Simulation summary

ferroelectric orthorhombic HfO2 / DFT (PBE) (remark: doubtful: it includes the strain energy of another functional's geometry) / enthalpy of formation -3.59 eV per atom; vs lab value: HfO2 (monoclinic, P21/c): formation enthalpy -1140 kJ/mol (298 K)
filled skutterudite PrFe4Sb12 / DFT (PBE) / enthalpy of formation -0.20 eV per atom
Sc2GeSiO7 [Cm] / r2SCAN meta-GGA / enthalpy of formation -3.13 eV per atom
LaCoInGa [Cmmm] / MACE-MPA-0 (machine-learned potential) / enthalpy of formation -0.40 eV per atom